Computed values

OH-terminated α-cristobalite SiO2(101), 4.9 single SiOH/nm², reaction O-Fe(iPr-amd)* + NH3 → O-Fe(NH2)* + HiPr-amd (co-reactant's ligand exchange; following O-H* + Fe(iPr-amd)2 → O-Fe(iPr-amd)* + HiPr-amd; the grafted Fe is bonded to one O and one OH of the surface; iPr-amd = N,N'-diisopropylacetamidinato), periodic surface cell, 1.63 nm² by ωB97M-V//r2SCAN+rVV10 (remark: r2SCAN+rVV10 missed its lab check on barriers) => activation energy with respect to the adsorbed reactant 0.96 eV, transition state energy with respect to the isolated reactants 0.03 eV, reverse activation energy from the adsorbed products 0.32 eV, ΔE‡_overall, largest rise from any state to a subsequent one, desorption step included 2.13 eV